F3 Nb2 O2 (C2/c), (001) surface plane, 13.4-Å-thick slab by r2SCAN+rVV10 → density of states within about 0.2 eV of the Fermi level 0.313 states/eV per atom
As2 Ba1 Ir1 Ni1 (I-4m2), (100) surface plane, 4.0-Å-thick slab by rev-vdW-DF2 → density of states within about 0.2 eV of the Fermi level 0.847 states/eV per atom